{"formula": "adsorbed Si2H6 on the Si-terminated (111) surface of C54-phase TiSi2 at a preadsorbed Si coverage of 8.8 atoms nm⁻²", "case": "surface cell area 1.36 nm²", "xc": "r²SCAN+rVV10//rev-vdW-DF2", "remark": "the same calculation in rev-vdW-DF2 missed its lab check on clean surfaces", "adsorption energy E_ads (negative = bound) [eV]": -0.34}
{"formula": "(CH3)2NNH2 adsorbed on Ir(111) precovered with 9.7 F per nm²", "case": "1.03 nm² cell", "xc": "rev-vdW-DF2", "remark": "this method missed its lab check on clean surfaces", "adsorption energy E_ads (negative = bound) [eV]": -3.81, "adsorption energy difference from the bare surface (positive if weaker) [eV]": -1.96}
{"formula": "atomic F adsorbate on dimer-reconstructed Ge(100)-(2×1) carrying one Cl per dimer atom", "case": "surface coverage 0.78 /nm²", "xc": "HSE06-D3//r²SCAN+rVV10", "remark": "not checked against measurements; a bond of the surface opens", "adsorption energy (negative if bound) [eV]": -3.05, "adsorption energy with respect to 1/2 F2(g) [eV]": -2.28}
{"formula": "SiCl4 adsorbed on monolayer MoS2 (freestanding)", "case": "molecular adsorption, coverage 0.72 nm⁻²", "xc": "rev-vdW-DF2//r²SCAN+rVV10", "remark": "not checked against measurements", "adsorption energy (negative if bound) [eV]": -0.37}
{"formula": "Ti(OiPr)4 adsorbed on bare monoclinic ZrO2(-111)", "case": "coverage 0.56 per nm², intact", "xc": "RPBE-D3//r²SCAN+rVV10", "remark": "not checked against measurements; at best metastable, as a reacted form is lower in r2SCAN+rVV10", "adsorption energy (negative if bound) [eV]": -2.89}
{"formula": "EtNH2 adsorbed on hydroxylated monoclinic HfO2(-111), with 2.3 terminal OH and 2.3 bridging OH per nm²", "case": "coverage 0.76 per nm², intact", "xc": "ωB97M-V//r²SCAN+rVV10", "remark": "not checked against measurements", "adsorption energy (negative if bound) [eV]": -1.67}
{"formula": "CH3CH(CH3)OH adsorbed on the Ni (111) facet", "xc": "r²SCAN+rVV10//rev-vdW-DF2", "remark": "the same calculation in rev-vdW-DF2 missed its lab check", "adsorption energy E_ads (negative = bound) [eV]": -0.90, "ΔE_form with CH4, H2O and H2 gases as the energy reference [eV]": 1.47}
{"formula": "SiCl3N(CH3)2 adsorbed on tetragonal MoSi2(110) with mixed Mo/Si termination", "xc": "r²SCAN+rVV10//rev-vdW-DF2", "remark": "the same calculation in rev-vdW-DF2 missed its lab check", "adsorption energy E_ads (negative = bound) [eV]": -1.53, "formation energy relative to CH4(g), NH3(g), SiH4(g), HCl(g) and H2(g) [eV]": -2.54}
{"formula": "NH3 on bare beta-Si3N4(10-10)", "case": "molecular adsorption, coverage 0.76 nm⁻²", "xc": "ωB97M-V//r²SCAN+rVV10", "remark": "not checked against measurements", "adsorption energy (negative if bound) [eV]": -2.18}
{"formula": "SF6 on a Si(100)-(2×1) slab whose dimers each hold one OH and one H, with all OH on the same side of the row", "case": "molecular adsorption, coverage 0.85 nm⁻²", "xc": "rev-vdW-DF2//r²SCAN+rVV10", "remark": "not checked against measurements; at best metastable, as a reacted form is lower in r2SCAN+rVV10", "adsorption energy (negative if bound) [eV]": -0.19}
{"formula": "NbCl5 on trimethylsilylated α-cristobalite SiO2(101) (2.4 OSiMe3 and 2.4 OH per nm²)", "case": "molecular adsorption, coverage 0.61 nm⁻²", "xc": "r²SCAN+rVV10", "remark": "not checked against measurements; distant slab atoms move, so it may depend on the cell's size; one of several forms of this termination", "adsorption energy (negative if bound) [eV]": -0.84}
{"formula": "SiH4 adsorbed on Mo(110) precovered with 2.9 (CH3)3CN per nm²", "case": "1.75 nm² cell", "xc": "RPBE//rev-vdW-DF2", "remark": "the same calculation in rev-vdW-DF2 missed its lab check on clean surfaces; it may split as it lands", "adsorption energy E_ads (negative = bound) [eV]": -1.16}
{"formula": "H2 adsorbed on the Ru (10-11) facet", "xc": "r²SCAN+rVV10//rev-vdW-DF2", "remark": "the same calculation in rev-vdW-DF2 missed its lab check; some starts fell apart, so it may be short-lived", "adsorption energy E_ads (negative = bound) [eV]": -0.68}
{"formula": "HfCl4 adsorbed on fluorinated MgO(111), with 13.1 bridging F per nm²", "case": "molecular adsorption, coverage 1.09 nm⁻²", "xc": "RPBE-D3//r²SCAN+rVV10", "remark": "not checked against measurements", "adsorption energy (negative if bound) [eV]": -0.46}
{"formula": "adsorbed NH3 on θ-phase TaN(0001) with every next-layer N site taken by NH", "case": "molecular adsorption, coverage 1.12 nm⁻²", "xc": "r²SCAN+rVV10", "remark": "not checked against measurements; an idealized termination", "adsorption energy (negative if bound) [eV]": -0.23}
{"formula": "Rh(acac)3 on Rh(111) precovered with 5.1 × 10¹⁴ O atoms/cm²", "case": "1.57 nm² cell, acac: acetylacetonate", "xc": "RPBE//rev-vdW-DF2", "remark": "the same calculation in rev-vdW-DF2 missed its lab check on clean surfaces", "adsorption energy E_ads (negative = bound) [eV]": 2.88, "adsorption energy difference from the bare surface (positive if weaker) [eV]": 1.33}
{"formula": "GaCl3 on hydroxylated β-Ga2O3(010) (5.8 terminal and 5.8 bridging OH per nm²)", "case": "molecular adsorption, coverage 0.73 nm⁻²", "xc": "rev-vdW-DF2//r²SCAN+rVV10", "remark": "not checked against measurements; counts from the monomer, though the vapour can be largely dimers", "adsorption energy (negative if bound) [eV]": -1.68}
{"formula": "AlCl3 adsorbed on hydroxylated tetragonal SrTiO3(001), SrO-ended, with 3.3 OH that bridge two Sr and 3.3 lattice OH per nm²", "case": "coverage 0.83 per nm², intact", "xc": "RPBE-D3//r²SCAN+rVV10", "remark": "not checked against measurements; the real surface's reconstruction is left out; counts from the monomer, though the vapour can be largely dimers; the surface is metastable, as it has a lower form", "adsorption energy (negative if bound) [eV]": -3.54}
{"formula": "AlCl3 adsorbed on the Cu (111) facet", "xc": "r²SCAN+rVV10//rev-vdW-DF2", "remark": "the same calculation in rev-vdW-DF2 missed its lab check", "adsorption energy E_ads (negative = bound) [eV]": -1.68, "reaction energy of formation from solid aluminum, gaseous HCl and gaseous H2 [eV]": -4.80}
{"formula": "Si(OEt)4 adsorbed on bare Si0.5Ge0.5(100), with buckled dimers (p(2×2))", "case": "coverage 0.82 per nm², intact", "xc": "rev-vdW-DF2//r²SCAN+rVV10", "remark": "the same calculation in r2SCAN+rVV10 missed its lab check; one random arrangement of the alloy", "adsorption energy (negative if bound) [eV]": -1.35}
{"formula": "N2 precursor or reactant on a fluorinated α-Al2O3(0001) surface with 15.3 bridging fluorine atoms per nm²", "case": "molecular adsorption, coverage 0.73 nm⁻²", "xc": "RPBE-D3//r²SCAN+rVV10", "remark": "not checked against measurements", "adsorption energy (negative if bound) [eV]": -0.11}
{"formula": "single-atom Cl adsorbate on the mixed Al+Co termination of CoAl(110)", "xc": "rev-vdW-DF2", "remark": "this method missed its lab check", "adsorption energy E_ads (negative = bound) [eV]": -3.82, "formation energy ΔE_f with respect to gaseous HCl and H2 [eV]": -1.54}
{"formula": "SiBr2I2* on Si-terminated TaSi2(10-12)", "xc": "RPBE//rev-vdW-DF2", "remark": "the same calculation in rev-vdW-DF2 missed its lab check", "adsorption energy E_ads (negative = bound) [eV]": 0.41, "formation energy referenced to gas-phase HBr, SiH4, HI and H2 [eV]": -2.05}
{"formula": "TiCl3/TiSi(210) adsorption system (Si-terminated surface, crystal axes chosen so that b < c < a)", "xc": "r²SCAN+rVV10//rev-vdW-DF2", "remark": "the same calculation in rev-vdW-DF2 missed its lab check", "adsorption energy E_ads (negative = bound) [eV]": -3.13, "reaction energy of formation from solid titanium, gaseous HCl and gaseous H2 [eV]": -6.17}
{"formula": "NMe3 adsorbed on bare α-MoO3(010)", "case": "molecular adsorption, coverage 0.77 nm⁻²", "xc": "HSE06-D3//r²SCAN+rVV10", "remark": "the gap nearly closes, so it's sensitive to the cell and method", "adsorption energy (negative if bound) [eV]": -0.26}
{"formula": "Si2H6 adsorption complex on hydroxylated rutile SnO2(110) (4.7 terminal OH/nm², 4.7 bridging OH/nm²)", "case": "molecular adsorption, coverage 0.78 nm⁻²", "xc": "RPBE-D3//r²SCAN+rVV10", "remark": "not checked against measurements; depends on the slab's thickness; at best metastable, as a reacted form is lower in r2SCAN+rVV10", "adsorption energy (negative if bound) [eV]": -0.35}
{"formula": "AlH3(N(CH3)3) adsorbed on Al/Ni-terminated NiAl(110) precovered with 4.3 CO per nm²", "case": "surface cell area 0.94 nm²", "xc": "rev-vdW-DF2", "remark": "this method missed its lab check on clean surfaces", "adsorption energy E_ads (negative = bound) [eV]": -2.07, "adsorption energy difference from the bare surface (positive if weaker) [eV]": -0.13}
{"formula": "H2S adsorbed on bare zinc-blende ZnS(110)", "case": "molecular adsorption, coverage 0.82 nm⁻²", "xc": "rev-vdW-DF2//r²SCAN+rVV10", "remark": "the same calculation in r2SCAN+rVV10 missed its lab check", "adsorption energy (negative if bound) [eV]": -0.76}